{"formula": "Zr3N4", "sg": "Pnma", "xc": "an independent-particle absorption spectrum (r2SCAN, shifted to HSE06's gap)", "theoretical height of the onset of absorption above the band gap [eV]": 0.20, "birefringence at 589 nm": 0.250, "refractive index at 589 nm": 3.29, "experimental value": "Zr3N4 (phase not stated): refractive index = 3.2"}
{"formula": "Ba2NiUO6", "sg": "Fm-3m", "case": "gap: HSE06, wavelength: 218, thickness: 500", "xc": "an independent-particle absorption spectrum (r2SCAN+U, shifted to HSE06's gap)", "theoretical height of the onset of absorption above the band gap [eV]": 0.94, "refractive index at 218 nm": 2.37, "birefringence at 218 nm": 0.000}
{"formula": "Ca3Al2O6", "sg": "R-3", "xc": "an independent-particle absorption spectrum (r2SCAN+rVV10, shifted to HSE06's gap)", "theoretical height of the onset of absorption above the band gap [eV]": 0.41, "birefringence at 589 nm": 0.019, "refractive index at 589 nm": 1.73, "experimental value": "Ca3Al2O6 (cubic, Pa-3): refractive index = 1.71 (at 589 nm, light microscopy)"}
{"formula": "gamma-InSe", "xc": "an independent-particle absorption spectrum (r2SCAN, shifted to r2SCAN+rVV10's gap)", "theoretical height of the onset of absorption above the band gap [eV]": 0.24}
{"formula": "RbLiBeTe2", "sg": "Cmme", "case": "gap: HSE06, wavelength: 589, thickness: 500", "xc": "an independent-particle absorption spectrum (r2SCAN+rVV10, shifted to HSE06's gap)", "theoretical height of the onset of absorption above the band gap [eV]": 0.62, "refractive index at 589 nm": 2.39, "birefringence at 589 nm": 0.082}
{"formula": "Mg2SnGeP4", "sg": "I-4", "xc": "an independent-particle absorption spectrum (r2SCAN, shifted to HSE06's gap)", "theoretical height of the onset of absorption above the band gap [eV]": 0.30, "birefringence at 589 nm": 0.088, "refractive index at 589 nm": 3.21}
{"formula": "Ba3Hf2O7", "sg": "I4/mmm", "case": "gap: HSE06, wavelength: 589, thickness: 500", "xc": "an independent-particle absorption spectrum (r2SCAN, shifted to HSE06's gap)", "theoretical height of the onset of absorption above the band gap [eV]": 0.15, "refractive index at 589 nm": 2.02, "birefringence at 589 nm": 0.025}
{"formula": "CdGaSbTe", "sg": "Pmn2_1", "case": "gap: HSE06, wavelength: 589, thickness: 500", "xc": "an independent-particle absorption spectrum (r2SCAN, shifted to HSE06's gap)", "theoretical height of the onset of absorption above the band gap [eV]": 0.14, "refractive index at 589 nm": 3.92, "birefringence at 589 nm": 0.107}
{"formula": "Cd2SiO4", "sg": "R-3", "xc": "an independent-particle absorption spectrum (r2SCAN, shifted to HSE06's gap)", "theoretical height of the onset of absorption above the band gap [eV]": 0.48, "birefringence at 589 nm": 0.025, "refractive index at 589 nm": 1.74, "experimental value": "Cd2SiO4 (Fddd): size of the birefringence = 0.014 (at 589 nm)"}
{"formula": "Mg4CdTe5", "sg": "P3m1", "xc": "an independent-particle absorption spectrum (r2SCAN, shifted to G0W0's gap)", "theoretical height of the onset of absorption above the band gap [eV]": 0.00, "birefringence at 589 nm": 0.011, "refractive index at 589 nm": 2.37}
{"formula": "orthorhombic LiInSe2", "xc": "an independent-particle absorption spectrum (r2SCAN, shifted to r2SCAN+rVV10's gap)", "theoretical height of the onset of absorption above the band gap [eV]": 0.05}
{"formula": "Li2Mg3Si2", "sg": "P42mc", "case": "gap: own, wavelength: 589, thickness: 500", "xc": "DFT-r2SCAN", "theoretical height of the onset of absorption above the band gap [eV]": 0.85, "theoretical Kane energy of the transition across the least direct gap [eV]": 0.00, "refractive index at 589 nm": 4.80, "birefringence at 589 nm": 0.027}
{"formula": "Dy2VO5", "sg": "Pnma", "case": "gap: own, wavelength: 589, thickness: 50", "xc": "r2SCAN+U", "remark": "4f levels left out", "theoretical height of the onset of absorption above the band gap [eV]": 0.07, "theoretical Kane energy of the transition across the least direct gap [eV]": 0.01, "refractive index at 589 nm": 2.16, "birefringence at 589 nm": 0.014}
{"formula": "Ba2GeTe2Se2", "sg": "P2_1/m", "xc": "an independent-particle absorption spectrum (r2SCAN, shifted to HSE06's gap)", "theoretical height of the onset of absorption above the band gap [eV]": 0.52, "birefringence at 589 nm": 0.488, "refractive index at 589 nm": 2.92}
{"formula": "In4Se3", "sg": "Pnnm", "case": "gap: HSE06, wavelength: 589, thickness: 500", "xc": "an independent-particle absorption spectrum (r2SCAN+rVV10, shifted to HSE06's gap)", "theoretical height of the onset of absorption above the band gap [eV]": 0.03, "refractive index at 589 nm": 4.17, "birefringence at 589 nm": 0.559}
{"formula": "Gd6WO12", "sg": "R-3", "xc": "an independent-particle absorption spectrum (r2SCAN, shifted to HSE06's gap)", "theoretical height of the onset of absorption above the band gap [eV]": 0.07}
{"formula": "CdTiO3", "sg": "Pnma", "case": "gap: HSE06, wavelength: 589, thickness: 500", "xc": "an independent-particle absorption spectrum (r2SCAN, shifted to HSE06's gap)", "theoretical height of the onset of absorption above the band gap [eV]": 0.23, "refractive index at 589 nm": 2.46, "birefringence at 589 nm": 0.021}
{"formula": "Cu2ZnSiTe3S", "sg": "Cm", "xc": "an independent-particle absorption spectrum (r2SCAN, shifted to HSE06's gap)", "theoretical height of the onset of absorption above the band gap [eV]": 0.35, "birefringence at 589 nm": 0.534, "refractive index at 589 nm": 3.40}
{"formula": "Mn5O8", "sg": "C2/m", "case": "gap: HSE06, wavelength: 589, thickness: 50", "xc": "an independent-particle absorption spectrum (r2SCAN+U, shifted to HSE06's gap)", "theoretical height of the onset of absorption above the band gap [eV]": 0.03, "refractive index at 589 nm": 2.69, "birefringence at 589 nm": 0.298}
{"formula": "InAsS3", "sg": "Cmc2_1", "case": "gap: own, wavelength: 1064, thickness: 500", "xc": "DFT-r2SCAN", "theoretical height of the onset of absorption above the band gap [eV]": 0.71, "theoretical Kane energy of the transition across the least direct gap [eV]": 0.39, "refractive index at 1064 nm": 3.19, "birefringence at 1064 nm": 0.343}
{"formula": "4H-ZnS", "case": "gap: G0W0, wavelength: 589, thickness: 500", "xc": "an independent-particle absorption spectrum (r2SCAN, shifted to G0W0's gap)", "theoretical height of the onset of absorption above the band gap [eV]": 0.03, "refractive index at 589 nm": 2.32, "birefringence at 589 nm": 0.009, "experimental value": "ZnS (phase not stated): refractive index = 2.356 (Ag-activated); ZnS (wurtzite, P63mc): size of the birefringence = 0.004 (single crystal, at 1400 nm)"}
{"formula": "calcite-type AlBO3", "xc": "an independent-particle absorption spectrum (r2SCAN, shifted to HSE06's gap)", "theoretical height of the onset of absorption above the band gap [eV]": 0.60, "birefringence at 589 nm": 0.067, "refractive index at 589 nm": 1.72}
{"formula": "Fe17O18", "sg": "P-1", "xc": "r2SCAN+U", "theoretical height of the onset of absorption above the band gap [eV]": 0.01, "birefringence at 589 nm": 0.121, "refractive index at 589 nm": 2.38}
{"formula": "SrGeTeO6", "sg": "P312", "xc": "an independent-particle absorption spectrum (r2SCAN, shifted to HSE06's gap)", "theoretical height of the onset of absorption above the band gap [eV]": 0.40, "birefringence at 589 nm": 0.047, "refractive index at 589 nm": 1.79}
{"formula": "Cd2GeO4", "sg": "R-3", "xc": "an independent-particle absorption spectrum (r2SCAN, shifted to HSE06's gap)", "theoretical height of the onset of absorption above the band gap [eV]": 0.14, "birefringence at 589 nm": 0.029, "refractive index at 589 nm": 1.84}
{"formula": "gamma-In2Se3", "sg": "P6_1", "xc": "an independent-particle absorption spectrum (r2SCAN, shifted to HSE06's gap)", "theoretical height of the onset of absorption above the band gap [eV]": 0.15, "birefringence at 589 nm": 0.195, "refractive index at 589 nm": 2.97}
{"formula": "GdAl22O34", "sg": "P-1", "xc": "an independent-particle absorption spectrum (r2SCAN, shifted to HSE06's gap)", "theoretical height of the onset of absorption above the band gap [eV]": 0.13, "birefringence at 589 nm": 0.086, "refractive index at 589 nm": 1.70}
{"formula": "Mg3ZnTe4", "sg": "I-42m", "xc": "an independent-particle absorption spectrum (r2SCAN+rVV10, shifted to G0W0's gap)", "theoretical height of the onset of absorption above the band gap [eV]": 0.02, "birefringence at 589 nm": 0.000, "refractive index at 589 nm": 2.39}
{"formula": "KPt2S3", "sg": "R-3m", "case": "gap: HSE06, wavelength: 1550, thickness: 500", "xc": "an independent-particle absorption spectrum (r2SCAN, shifted to HSE06's gap)", "theoretical height of the onset of absorption above the band gap [eV]": 0.03, "refractive index at 1550 nm": 2.80, "birefringence at 1550 nm": 0.636}
{"formula": "NaInS2", "sg": "R-3m", "xc": "an independent-particle absorption spectrum (r2SCAN, shifted to HSE06's gap)", "theoretical height of the onset of absorption above the band gap [eV]": 0.83, "birefringence at 589 nm": 0.112, "refractive index at 589 nm": 2.44}
{"formula": "LiCa3RuO6", "sg": "R-3c", "case": "gap: HSE06, wavelength: 193, thickness: 500", "xc": "an independent-particle absorption spectrum (r2SCAN, shifted to HSE06's gap)", "theoretical height of the onset of absorption above the band gap [eV]": 0.00, "refractive index at 193 nm": 2.26, "birefringence at 193 nm": 0.048}
{"formula": "CaGeO3 wollastonite", "sg": "P-1", "xc": "an independent-particle absorption spectrum (r2SCAN, shifted to HSE06's gap)", "theoretical height of the onset of absorption above the band gap [eV]": 0.24, "birefringence at 589 nm": 0.045, "refractive index at 589 nm": 1.70}